Simulation summary

formula & symmetry & system & method & remark & result \\
\hline
Cu2HgSnTe4 & I-42m & W substituting for Sn, 1 in 4 & r2SCAN & doubtful: the moment doesn't fit the electron count, so bands are partly filled on this k-mesh & net spin magnetic moment per cell 1.778 Bohr magnetons; largest atomic spin magnetic moment 1.304 Bohr magnetons \\
BaSc$_2$ZrO$_6$ & Pmn2$_1$, No. 31 & point defect La$_\text{Ba}$, 1 of 4 replaced & SCAN+rVV10 & - & net spin magnetic moment per cell 1 Bohr magnetons; largest atomic spin magnetic moment 0.149 Bohr magnetons \\
zincblende ZnS & F$\bar{4}$3m, No. 216 & point defect Re$_\text{Zn}$, 1 of 16 replaced & r2SCAN & - & net spin magnetic moment per cell 1 Bohr magnetons; largest atomic spin magnetic moment 0.599 Bohr magnetons \\
ReSSe & I$\bar{4}$m2, No. 119 & point defect N$_\text{S}$, 1 of 8 replaced & PBEsol & doubtful & net spin magnetic moment per cell 0.300 Bohr magnetons; largest atomic spin magnetic moment 0.041 Bohr magnetons \\
ordered Sc$_{0.75}$Ga$_{0.25}$N & Pmmm, No. 47 & point defect Si$_\text{N}$ (site 4 of 5), 12.5% Si doping & r2SCAN & doubtful & net spin magnetic moment per cell 0.111 Bohr magnetons; largest atomic spin magnetic moment 0.038 Bohr magnetons \\
In7GaSe8 & - & neutral Se-on-In antisite (site 1 of 3) in a sheet, 32-atom cell & r2SCAN+D3(BJ) & - & net spin magnetic moment per cell 1 Bohr magnetons; largest atomic spin magnetic moment 0.429 Bohr magnetons \\
Mg2GeO4 & Pbam & neutral Mg vacancy, 28-atom cell & r2SCAN+D3(BJ) & - & net spin magnetic moment per cell 2 Bohr magnetons; largest atomic spin magnetic moment 0.546 Bohr magnetons \\
RbKCa2Sb2 & P4mm & Sr substituting for Rb, 1 in 4 & LDA & doubtful & net spin magnetic moment per cell 0.002 Bohr magnetons; largest atomic spin magnetic moment 0.000 Bohr magnetons \\
Sn2GeSi3N8 & R3m & In substituting for Sn (6-fold site), 1 in 4 & r2SCAN & - & net spin magnetic moment per cell 1 Bohr magnetons; largest atomic spin magnetic moment 0.136 Bohr magnetons \\
TeP$_2$O$_6$F$_2$ & P$\bar{3}$, No. 147 & point defect V$_\text{F}$ (q = 0), simulation box of 33 atoms & r2SCAN+D3(BJ) & - & net spin magnetic moment per cell 1 Bohr magnetons; largest atomic spin magnetic moment 0.263 Bohr magnetons \\
NiNbO$_4$ & I4$_1$md, No. 109 & point defect V$_\text{O}$ (q = 0) (next to 1 Nb and 2 Ni), simulation box of 36 atoms & optB88-vdW & - & net spin magnetic moment per cell 7.904 Bohr magnetons; largest atomic spin magnetic moment 1.200 Bohr magnetons \\
scheelite SrWO4 & I41/a & Hf substituting for W, 25% Hf & LMBJ & - & net spin magnetic moment per cell 2 Bohr magnetons \\
In$_4$Al$_2$P$_3$As$_3$ & P3m1, No. 156 & point defect Si$_\text{Al}$ (site 1 of 2), 1 of 8 replaced & r2SCAN+rVV10 & doubtful: the moment doesn't fit the electron count, so bands are partly filled on this k-mesh & net spin magnetic moment per cell 0.556 Bohr magnetons; largest atomic spin magnetic moment 0.117 Bohr magnetons \\
tetragonal PbTiO$_3$ & - & point defect Ag$_\text{Ti}$, 1 of 8 replaced & RS-DDH & doubtful & net spin magnetic moment per cell 0.500 Bohr magnetons; largest atomic spin magnetic moment 0.317 Bohr magnetons \\
Hg$_3$ZrS$_2$Cl$_6$ & P2$_1$/c, No. 14 & point defect Cl$_\text{S}$ (q = 0), simulation box of 48 atoms & CAM-B3LYP & - & net spin magnetic moment per cell 1 Bohr magnetons; largest atomic spin magnetic moment 0.382 Bohr magnetons \\
CdHg$_2$ZnTe$_4$ & P$\bar{4}$2m, No. 111 & point defect Sb$_\text{Zn}$, 1 of 4 replaced & vdW-DF2 & doubtful & net spin magnetic moment per cell 0.164 Bohr magnetons; largest atomic spin magnetic moment 0.022 Bohr magnetons \\